Q: What does DFT-LDA give for a free-standing 2D crystal of ZrTe<sub>2</sub> (zirconium(IV) telluride) (P-3m1, no. 164) (1 monolayer)?
A: The formation enthalpy is -0.81 eV per atom.

Task: estimate the GGA-PBE result for CoGeNiSi (Pmn2<sub>1</sub>, no. 31) (remark: doubtful: it includes the strain energy of another functional's geometry).
Answer: formation enthalpy -0.38 eV per atom

Task: estimate the DFT-LDA result for ordered SnS<sub>0.5</sub>Se<sub>0.5</sub> (P2<sub>1</sub>/m, no. 11).
Answer: formation enthalpy -0.45 eV per atom

Q: What does PET-OMAD-S (machine-learned potential) give for Mo<sub>2</sub>TaTi (Imm2, no. 44)?
A: The formation enthalpy is -0.16 eV per atom.

Task: estimate the r²SCAN result for Ge<sub>2</sub>SeSnTe<sub>2</sub> (P3m1, no. 156) (remark: doubtful: it includes the strain energy of another functional's geometry).
Answer: formation enthalpy -0.15 eV per atom

Task: estimate the r²SCAN result for LiBiO<sub>3</sub> (lithium bismuthate) (R-3c, no. 167).
Answer: formation enthalpy -1.34 eV per atom

Task: estimate the MACE-MPA-0 (machine-learned potential) result for ordered In<sub>0.4</sub>Ga<sub>0.4</sub>Al<sub>0.2</sub>Sb<sub>0.2</sub>As<sub>0.8</sub> (Cm, no. 8).
Answer: formation enthalpy -0.27 eV per atom

Task: estimate the MACE-MPA-0 (machine-learned potential) result for ordered SrZr<sub>0.5</sub>Ti<sub>0.5</sub>O<sub>3</sub> (P4mm, no. 99).
Answer: formation enthalpy -3.32 eV per atom

Experiment gives ZnTe (zincblende, F-43m) a formation enthalpy of -120.5 kJ/mol, or -0.6244 eV/atom (298 K).
Q: What does DFT-LDA give for hexagonal zinc telluride (P6<sub>3</sub>mc, no. 186) (remark: doubtful: it includes the strain energy of another functional's geometry)?
A: The formation enthalpy is -0.39 eV per atom.

Task: estimate the GGA-PBEsol result for Ba2SrCaZr4O12 (I4/mmm).
Answer: formation enthalpy -3.34 eV per atom

Task: estimate the PET-OMat-S (machine-learned potential) result for a free-standing 2D crystal of TiS<sub>2</sub> (titanium disulphide) (P-3m1, no. 164) (1 monolayer) (remark: doubtful: it includes the strain energy of another functional's geometry).
Answer: formation enthalpy -1.29 eV per atom

Q: What does GGA-PBEsol give for CdMg3O4 (Amm2)?
A: The formation enthalpy is -2.24 eV per atom.

Task: estimate the PBE+D3(BJ) result for Ga2SeS (R3m).
Answer: formation enthalpy -0.64 eV per atom

Task: estimate the PET-OMAD-S (machine-learned potential) result for KInTe2 (I4/mcm).
Answer: formation enthalpy -0.68 eV per atom

Task: estimate the r²SCAN result for a free-standing 2D crystal of MoSeTe (P6<sub>3</sub>mc, no. 186) (1 monolayer) (remark: doubtful: it includes the strain energy of another functional's geometry).
Answer: formation enthalpy -0.48 eV per atom

Task: estimate the MACE-MPA-0 (machine-learned potential) result for Co<sub>4</sub>TiW (P-6m2, no. 187).
Answer: formation enthalpy -0.15 eV per atom